Calculated properties

RhNiAl2 (P4/mmm) by DFT (LDA) -> average DOS within approximately ±0.2 eV of the Fermi level 0.419 states/eV per atom, avg. Fermi velocity v$_F$ 4.654 10⁵ m/s
NbSiAs (P4/nmm, tetragonal) by DFT (LDA) -> average DOS within approximately ±0.2 eV of the Fermi level 0.196 states/eV per atom